First-principles data

According to WC, Al3N2P (Imm2) (remark: doubtful: it includes the strain energy of another functional's geometry) has a formation energy from the elements of -0.99 eV/atom. At the PBEsol level, SnZnCu2Se3S (Cm, #8) shows a cell volume per atom of 21.8 Å³/atom. At the PBEsol level, magnesium peroxide (MgO2) (Pa-3, #205) ((001) biaxial strain, ε = -1.5%) shows a cell volume per atom of 9.3 Å³/atom. At the PBEsol level, Cu2Mg2Ba3As4 (P-3m1, #164) shows a formation energy from the elements of -0.85 eV/atom. At the BLYP level, BaZrN2 (P4/nmm) (at 4 GPa) (remark: doubtful) shows a mean high-frequency relative permittivity of 7.333 and a polarization-averaged long-wavelength refractive index of 2.708. At the MACE-MPA-0 (machine-learned potential) level, SrO3 (Aea2, #41) (sheared by +3% between the [100] and [010] axes) (remark: doubtful: it relaxed to a cell whose proportions differ from the given one's by over 8%) shows a strain energy Es of 1.175 meV/atom and a τ of 0.844 GPa. According to rMGGAC, Ag3SO4F (P-43m, #215) (P = 16 GPa) has a theoretical Eg^dir of 2.361 eV. According to r2SCAN+D4, LiCa2O2Br (R-3m, #166) has a lowest optical phonon frequency at Γ (imaginary shown as negative) of 72.97 cm-1, a mean high-frequency relative permittivity of 3.157, a polarization-averaged long-wavelength refractive index of 1.777 and an optical anisotropy Δn (ne − no) of -0.100.